Computed values

Formula	Symmetry	Theory	Result
ScCuSn	F-43m	r2SCAN meta-GGA	theoretical density 6.34 g cm⁻³; E_hull (compound itself excluded from the hull) -134 meV/atom; atomization energy per atom 4.33 eV per atom; N(E_F) 0.14 per eV per atom
Mn3SiSe5	P21	r²SCAN+rVV10	theoretical density 4.82 g cm⁻³; E_hull (compound itself excluded from the hull) 33 meV/atom; atomization energy per atom 3.95 eV per atom